| compound | space group | system | functional | V/N [Å^3/atom] |
|---|---|---|---|---|
| B2NP | P3m1, No. 156 | - | DFT (LDA) | 9.9 |
| Ga3AlPAs3 | R3m, No. 160 | -1% (0001) biaxial strain | GFN1-xTB (tight binding) | 22.7 |
| Li2VNbO6 | P4/m | - | DFT-PBEsol | 10.3 |
| Co3NiSi8 | Cmmm | - | DFT-PBE | 12.9 |
| LuYAl2O6 | P4/mmm, No. 123 | pressurized to 6 GPa | SevenNet-0 (machine-learned potential) | 9.8 |
| GaAlAs2 | P3m1 | - | PET-MAD-S 1.6 (machine-learned potential) | 22.9 |
| NaV6Au2O12 | P-3, No. 147 | - | PBE+U | 11.3 |
| ordered WGe0.5Si1.5 | Cmmm, No. 65 | -2% [100] uniaxial strain | SevenNet-0 (machine-learned potential) | 14.1 |